Computed values

Co5Ni3 [Cmmm] by PET-OMat-S (machine-learned potential) => formation enthalpy 0.00 eV per atom
Mn₄PdNi [Amm2] by MACE-MPA-0 (machine-learned potential) => formation enthalpy 0.02 eV per atom
Y₄LaIn₃O₁₂ [P1̄] by DFT (r2SCAN) => formation enthalpy -3.04 eV per atom
MoMnFeGa [P4̄3m] by MACE-MPA-0 (machine-learned potential) => formation enthalpy -0.11 eV per atom
Cr3Si-type Mo₃Sn by DFT (PBEsol) => formation enthalpy 0.01 eV per atom
Fe₃Pt [Immm] by DFT (PBEsol) => formation enthalpy -0.04 eV per atom
LaAgSeSO₈ [P3m1] by TM (remark: doubtful: it includes the strain energy of another functional's geometry) => formation enthalpy -1.54 eV per atom
RhNi₃Ag₂ [Amm2] by DFT (PBEsol) => formation enthalpy 0.27 eV per atom
WSnS₂Se₂ [P3̄m1] by rev-vdW-DF2 => formation enthalpy -0.35 eV per atom
Tl3ClBr2 [P-3m1] by hybrid DFT (HSE06) => formation enthalpy -1.01 eV per atom
molybdenum diphosphide [Pa3̄] by DFT (r2SCAN) => formation enthalpy 0.09 eV per atom
PtNi₄Al₅ [P4/m] by DFT (r2SCAN) => formation enthalpy -0.75 eV per atom
Hf₃GeSn₂ [P3m1] by hybrid DFT (HSE06) (remark: doubtful: it includes the strain energy of another functional's geometry) => formation enthalpy 0.46 eV per atom
vanadium monosulfide [Fm3̄m] by DFT (r2SCAN) (remark: not the ground state) => formation enthalpy -1.08 eV per atom; vs expt.: VS (B8, P63/mmc): formation enthalpy -0.974 eV/atom (298 K)
Pb₂SnHg₂Se₅ [I4mm] by N12 => formation enthalpy -0.25 eV per atom
Mn₄CoNi₇Al₄ [P4̄3m] by DFT (r2SCAN) (remark: doubtful: it includes the strain energy of another functional's geometry) => formation enthalpy -0.52 eV per atom
CaPt₃B [P4mm] by PET-OMat-S (machine-learned potential) => formation enthalpy -0.71 eV per atom
Ga₆AlN₂As₅ [Cm] by TPSS (remark: doubtful: it includes the strain energy of another functional's geometry) => formation enthalpy -0.25 eV per atom
Y₂Pt₄ZnGa₃ [P4̄m2] by DFT (LDA) => formation enthalpy -0.94 eV per atom
InB₂N₃ [P6₃/m] by r2SCAN+rVV10 => formation enthalpy -0.67 eV per atom
HfZr2TiO8 [I4/mmm] by DFT (PBEsol) => formation enthalpy -3.32 eV per atom
Eu₅Pb₂P₆ [Pbam] by PBE+U => formation enthalpy -0.77 eV per atom
Ta₅WCr₄ [P4/mmm] by DFT (r2SCAN) => formation enthalpy 0.08 eV per atom
Sc₅Ir₄Pd [P4/mmm] by DFT (r2SCAN) => formation enthalpy -1.12 eV per atom